DFT results

DFT-r2SCAN run on Cu5Au4 in I4/mmm finished: reflectivity (450 nm) = 50 %, reflectivity (550 nm) = 63 %, reflectivity (633 nm) = 69 %, reflectivity (650 nm) = 71 %
DFT-r2SCAN run on Zn4Zr in No. 225 finished: reflectivity (450 nm) = 50 %, reflectivity (550 nm) = 53 %, reflectivity (633 nm) = 54 %, reflectivity (650 nm) = 54 %
DFT-r2SCAN run on Ti2Mn2Sn in Cmmm finished: reflectivity (450 nm) = 50 %, reflectivity (550 nm) = 50 %, reflectivity (633 nm) = 49 %, reflectivity (650 nm) = 50 %
DFT-r2SCAN run on La2Pd3AuAl4 in P-4m2 finished: reflectivity (450 nm) = 53 %, reflectivity (550 nm) = 58 %, reflectivity (633 nm) = 65 %, reflectivity (650 nm) = 65 %
DFT-r2SCAN run on B2 CdNd finished: reflectivity (450 nm) = 46 %, reflectivity (550 nm) = 52 %, reflectivity (633 nm) = 54 %, reflectivity (650 nm) = 54 %
r2SCAN+rVV10 run on La3Bi7 in Cmmm finished: reflectivity (450 nm) = 62 %, reflectivity (550 nm) = 59 %, reflectivity (633 nm) = 60 %, reflectivity (650 nm) = 61 %
DFT-r2SCAN run on YAsSe in P4/nmm finished: reflectivity (450 nm) = 22 %, reflectivity (550 nm) = 39 %, reflectivity (633 nm) = 56 %, reflectivity (650 nm) = 57 %
DFT-r2SCAN run on Cu2ScLaGe2 in No. 164 finished: reflectivity (450 nm) = 43 %, reflectivity (550 nm) = 49 %, reflectivity (633 nm) = 44 %, reflectivity (650 nm) = 45 %
DFT-r2SCAN run on SnGa4Rh5 in No. 123 finished: reflectivity (450 nm) = 47 %, reflectivity (550 nm) = 48 %, reflectivity (633 nm) = 45 %, reflectivity (650 nm) = 46 %
DFT-r2SCAN run on Pd3Zn2In2 in C2/m finished: reflectivity (450 nm) = 42 %, reflectivity (550 nm) = 53 %, reflectivity (633 nm) = 68 %, reflectivity (650 nm) = 71 %
DFT-r2SCAN run on CuPtHf2 in No. 11 finished: reflectivity (450 nm) = 41 %, reflectivity (550 nm) = 52 %, reflectivity (633 nm) = 57 %, reflectivity (650 nm) = 57 %
DFT-r2SCAN run on AlGa3Y3Ge2 in No. 189 finished: reflectivity (450 nm) = 55 %, reflectivity (550 nm) = 55 %, reflectivity (633 nm) = 59 %, reflectivity (650 nm) = 59 %